Calculated properties

Compound  Space group  System  Method  Remark  Result
H-covered Si(110) surface, apart from the reacting sites  -  reaction Si2H6(g) → Si2H5* + H* (dissociative adsorption) at two top atoms that face each other across a trough (bare Si and bare Si), 1.25 nm² supercell  transition-state theory on RPBE//r²SCAN+rVV10  r2SCAN+rVV10 missed its lab check on barriers; a barrierless path may exist  decadic logarithm of the rate per available site in 1/s, from the gas phase over the barrier, at 1 Torr and 400 °C -0.9; decadic logarithm of the rate per available site in 1/s, from the gas phase over the barrier, at 1 Torr and 600 °C 0.0; decadic logarithm of the rate per available site in 1/s, from the gas phase over the barrier, at 1 Torr and 800 °C 0.6; decadic logarithm of the rate per available site in 1/s, from the gas phase over the barrier, at 1 Torr and 1000 °C 1.0
MgZnO2  Pmc21  interstitial Li, an ordered alloy  HSE06 + a hydrogenic model with r²SCAN's band mass  a lower state may be missing; the host's gap may be too narrow; this method missed its lab check  donor level (1+/0) above Ev 3.78 eV; donor level (1+/0) below Ec 0.08 eV
α-cristobalite SiO2(101) surface with 4.9 single silanol groups per nm²  -  band of the O-H stretch of weakly hydrogen-bonded OH bonded to Hf and Si (one mode per cell) at the reacting site after the step Ga-O-H* + HfCl4 → Ga-O-HfCl3* + HCl (earlier: GaMe3 binds at O-H and loses Me as CH4, then H2O replaces the grafted group's Me with OH, releasing CH4 (twice)), 1.6 nm² surface cell  r²SCAN+rVV10  the product may have lower forms  ⟨d⟩ of the stretching bonds 0.978 Å; longitudinal Cartesian force constant between the bonded atoms 42.8 eV/Å²; d(H···O) 2.32 Å
monoclinic IGZO (InGaZnO4)  P2/m, #10  Al_{Ga}–F_{i}, cation-ordered cell, M = 1 μB at charge 0, M = 0 μB at charge -1  HSE06  such values missed their lab check  relaxation energy in charge state 0, from the equilibrium geometry of charge state -1 0.94 eV; electron–phonon coupling strength (Huang–Rhys factor) in charge state 0, from the geometry of charge state -1 36; effective phonon energy ħΩ in charge state 0, along the 0/-1 configuration coordinate 21 meV; relaxation energy in charge state -1, from the equilibrium geometry of charge state 0 1.53 eV; electron–phonon coupling strength (Huang–Rhys factor) in charge state -1, from the geometry of charge state 0 52; effective phonon energy ħΩ in charge state -1, along the 0/-1 configuration coordinate 26 meV
Ge4Se3S  P-1  H on S's site, an ordered alloy, with the pure elements as reservoirs  rev-vdW-DF2 with HSE06 band edges  not checked against measurements  E_form (EF at midgap) 2.34 eV; lowest-formation-energy charge state at midgap 1 e
amorphous oxide with a metal composition of In:Ga:Zn = 2:1:1  -  O atom (bonded to 3 In and 1 Ga; 2.56 Å from the defect) at interstitial H (charge +1; as a hydroxyl; nearest metals In at 2.5 Å, In at 2.5 Å, Ga at 2.5 Å, Ga at 2.5 Å and In at 2.9 Å)  r2SCAN  not checked against measurements; a learned potential made the glass; without the cell's charged background, about 0.2 eV higher per unit of positive charge; with the core hole its sign may differ  ΔEB(O 1s, initial state) with respect to the pristine-film O average 0.19 eV; initial-state contribution to the O 1s binding energy shift, referenced to the same atom with no defect present 0.06 eV
initially adsorbate-free p(2×2) buckled-dimer Si0.5Ge0.5(100), bearing 1.6 adsorbed O atoms per nm²  -  removal of one surface atom as GeO(g), 1.23 nm² supercell  RPBE//r²SCAN+rVV10  not checked against measurements; a rebuilt layer, which a real surface needn't reach; an upper bound; one random arrangement of the alloy  removal energy of the most easily removed site found, with surface species providing any ligands 3.45 eV
AlAs (F-43m) with C on 3.12% of the As sites (6.8×10²⁰ cm⁻³)  -  periodic array of neutral dopants, at the undoped r2SCAN lattice, no spin-orbit coupling  r2SCAN  the same calculation in HSE06 missed its lab check  optical (conductivity) effective mass of holes 0.562 m0; unscreened free-carrier plasma energy 1.29 eV
MgZn7Se8  F-43m  interstitial Mn, an ordered alloy  r²SCAN with HSE06 band edges  a lower state may be missing; such peaks were too low in GaN  peak emission energy Eem for hole capture at charge +1 (if radiative) 0.97 eV
Si-O bond breaking by F⁻(aq) in SiO2 modeled as a SiF3-OSiH3 cluster  -  associative path, 1 extra explicit water, 1 M etchant  DLPNO-CCSD(T)/CBS//B3LYP-D4 plus ωB97M-V/SMD solvation  this method missed its lab check; no saddle was found, so a constrained structure stands in for it; with so few waters the separated reactants lie too high, so the etchant seems too reactive  ΔG at 25 °C from the separated reactants to the first transition state (Si–O bond formation with hydrogen transfer) 29.2 kJ mol⁻¹
surface decomposition of CHNH2* to CHNH* + H* on the Al termination of Ni2Al3(10-11)  -  -  RPBE//rev-vdW-DF2  not checked against measurements  energy change of the surface reaction, each species adsorbed on its own -0.59 eV
aqueous-phase [Co(C2H8N2)(OH)(H2O)3]2+  -  octahedral, singlet, ligand bound by 2 amine N; ligand, in any protonation state: ethylenediamine  B3LYP-D4/C-PCM with no outer waters  -  bond length r(O-H) at the H bearing the most positive charge 0.973 Å; zero-point energy correction 550.3 kJ mol⁻¹; Co coordination number 6
non-crystalline Ga-Zn oxide of metal composition Ga:Zn = 1:2  -  O atom (of a hydroxyl; neighbours Ga at 1.91 Å (which has 4 O), Zn at 2.02 Å (4 O); H at 0.984 Å; 0.98 Å from the defect) at interstitial H (charge +1; as a hydroxyl; nearest metals Ga at 2.5 Å, Zn at 2.5 Å, Zn at 2.8 Å, Ga at 3.0 Å and Zn at 3.3 Å), broadening = 1 eV, energy calibrated to expt. ZnO peak  LAK with a full core hole on r²SCAN geometries  such values missed their lab check; a learned potential made the glass; includes a lasting rearrangement of the glass  oxygen K-edge photoabsorption onset (defined by σ reaching 0.25 Mb) 533.82 eV; O K-edge absorption centroid position in the 528–548 eV window 539.34 eV; X-ray absorption peak energy Ep (O K edge, 1st of 3 peaks) 536.0 eV; O K-edge photoabsorption peak location (no. 2 of 3) 538.7 eV; hν at O K-edge XAS peak 3 of 3 546.2 eV
hexafluorobutadiene adsorbed on aminated monoclinic HfO2(001), with 3.8 bridging NH2 and 3.8 bridging OH per nm²  -  coverage 0.95 per nm², reacted: split into C4F5 (on O) and F (on Hf), 1 C-F bond opened  RPBE-D3//r²SCAN+rVV10  not checked against measurements; the surface is metastable, as it has a lower form; other products may be lower  adsorption energy of the reacted state relative to the gas-phase molecule (negative if exothermic) -1.74 eV
substitutional N on the Si sublattice with added H, close to the interface of SiO2 on Si(001) (model 2)  -  8.3 Å deep in Si, measured from interface 1  r2SCAN  one site in one model; the passivant doesn't stay bonded at the defect; not checked against measurements  binding energy ΔEb at EF − EV(Si) = 0 (reference: H interstitial 7.0 Å into the Si, positive for a bound state) 1.58 eV; binding energy Eb vs. H_i located 7.0 Å into the Si (EF at mid-gap of Si, positive = bound) 2.04 eV; energy released on capture of an interstitial H atom from 7.0 Å inside the Si (EC − EF = 0 in Si) 1.90 eV
Ni-decorated (21-31) twin boundary of hcp-Ru  -  on Ru sites, solute coverage 3.21 atoms/nm²  r²SCAN + Landauer transport  this method missed its lab check on pure metals' clean boundaries; may not be converged  impurity-induced excess boundary resistance (resistance × area) 0.039 fΩ m²; specific resistance 0.807 fΩ m²; average reflection probability R 55.0 %; Landauer conductance per unit area 0.6817 ×10¹⁵ S/m²
bare GaAs(110) surface  -  reaction H2S → SH* + H* (dissociative adsorption), 1.35 nm² supercell  ωB97M-V//r²SCAN+rVV10  not checked against measurements  adsorption energy before reaction (negative if bound) -0.76 eV; product energy referenced to the separated reactants -0.94 eV
rutile TiO2  P42/mnm  Ga on Ti's site next to a vacancy of O, charge 0, spin 1/2, about C1 symmetry, nucleus: Ti with 6 O at 1.86 to 2.03 Å, 2.83 Å from the atom with the most spin  r²SCAN on HSE06 geometries  hardly checked against measurements for such a metal; the defect's images may have set the spin's place; much of the isotropic part may be the PAW potential's error; the orbital term is left out, and may be large; in a test radical the isotropic part was over 25% off the all-electron value  ⁴⁷Ti isotropic hyperfine coupling constant 1.34 MHz
4H-SiC  P63mc  B on Si's site next to Sc on Si's site, 4H polytype, charge -1, spin 1/2, on the hexagonal site of Si and the quasi-cubic site of Si, about Cs symmetry  PBEsol on HSE06 geometries  -  integrated spin density summed over all B sites 0.01 electrons; integrated spin density summed over all C sites 0.83 electrons; integrated spin density summed over all Sc sites 0.11 electrons; integrated spin density summed over all Si sites 0.06 electrons
As on Si's site near the interface of SiO2 on the polar faces of 4H-SiC  -  2.5 Å into the amorphous SiO2 from interface 2, the C face, (000-1), of 4H-SiC against SiO2, at a site bonded to 1 C + 3 O  TASK  one site in one model; its depth differs with its charge; the same calculation in HSE06 missed its lab check  defect effective U parameter centered on charge state 0 0.64 eV
single Cr adatom at a close-packed step of Pt(100)  -  -  r²SCAN+rVV10  this method missed its lab check on barriers  diffusion barrier for hopping along the lower step edge 0.574 eV; barrier for adatom descent by rolling over the step edge, from the upper-edge site 0.993 eV; interlayer diffusion barrier by the exchange (push-out) mechanism, from the upper step edge 0.706 eV
amorphous oxide with a metal composition of In:Ga:Zn = 1:4:1  -  H atom (of a hydroxyl; nearest O at 0.970 and 2.46 Å; its O has Zn at 2.01 Å (which has 4 O), In at 2.27 Å (5 O), In at 2.62 Å (7 O)) at interstitial H (charge +1; as a hydroxyl; nearest metals Zn at 2.4 Å, In at 2.7 Å, In at 2.8 Å, Zn at 2.9 Å and Ga at 3.2 Å)  r2SCAN  such values missed their lab check, which had only other elements; a learned potential made the glass  C_Q(²H) 0.293 MHz; quadrupolar asymmetry parameter ηQ 0.02
trigonal tungsten semicarbide (W2C)  P-31m, #162  vacancy-mediated migration of Cr, replacing tungsten, with a tungsten-site vacancy as its partner  optB86b-vdW on r²SCAN geometries  not checked against measurements; activation energies built on it missed their lab check  energy barrier for migration parallel to [001] 2.42 eV; upper bound on the 3D migration barrier 2.47 eV; highest saddle-point energy for solute jumps, relative to the most stable solute–vacancy pair 2.05 eV
amorphous oxide with a metal composition of In:Ga:Zn = 2:3:1  -  O atom (bonded to 3 In at 2.12 to 2.16 Å), pristine, quenched model 8  HSE06 on r²SCAN geometries  such values missed their lab check; a learned potential made the glass  ¹⁷O quadrupole coupling C_Q (eQV_zz/h) 5.49 MHz